| Crystal | Case | Method | Remark | Result |
|---|---|---|---|---|
| hydroxylated α-cristobalite SiO2(101) (single silanols, 4.9 OH/nm²) | reaction Sn-O-H* + SiMe3(NMe2) → Sn-O-SiMe3* + HNMe2 (next cycle's ligand exchange; following O-H* + SnCl4 → O-SnCl3* + HCl and then O-SnCl3* + H2O → O-SnCl2(OH)* + HCl and then O-SnCl2(OH)* + H2O → O-SnCl(OH)2* + HCl and then O-SnCl(OH)2* + H2O → O-Sn(OH)3* + HCl; the grafted Sn is bonded to one O and one OH of the surface), 1.63 nm² supercell | HSE06-D3(BJ)//r2SCAN+rVV10 | the reference surface relaxed to a lower form; the starting fragment isn't quite the equation's | computed gap of the thin slab with its surface states (before the step) 6.63 eV; highest occupied level of the slab (before the step, relative to vacuum) -8.71 eV; lowest unoccupied level of the slab (before the step, relative to vacuum) -2.07 eV; computed gap of the thin slab with its surface states (after the step, with any gaseous product gone) 6.17 eV; highest occupied level of the slab (after the step, with any gaseous product gone, relative to vacuum) -8.12 eV; lowest unoccupied level of the slab (after the step, with any gaseous product gone, relative to vacuum) -1.95 eV |
| Ge(111), with one H on each top Ge atom | etch step (*Ge)GeCl3 + Cl2(g) → *GeCl + GeCl4(g) (Cl2 breaking the last Ge-Ge back bond; once the site has reacted with 2 HCl), 1.25 nm² cell | HSE06-D3(BJ)//r2SCAN+rVV10 | its k-points omit Γ, so the gap may be too wide | computed gap of the thin slab with its surface states (before the step) 1.43 eV; highest occupied level of the slab (before the step, relative to vacuum) -5.59 eV; lowest unoccupied level of the slab (before the step, relative to vacuum) -4.16 eV |
| Si0.5Ge0.5(100)-(2×1), with one Cl on each dimer atom | etch step (*Ge)GeCl3 → *GeCl + GeCl2(g) (GeCl2 leaving; once the site has reacted with 2 HCl), at the Ge that starts bonded to Cl at 2.15, Cl at 2.15, Cl at 2.16 and Ge at 2.49 Å, whose 2.15 Å bond breaks, whose 2.49 Å bond breaks, 1.22 nm² cell | r2SCAN+rVV10 | includes the strain of a crowded layer; its k-points omit Γ, so the gap may be too wide; one random arrangement of the alloy | computed gap of the thin slab with its surface states (before the step) 1.65 eV; computed gap of the thin slab with its surface states (at the transition state) 1.31 eV |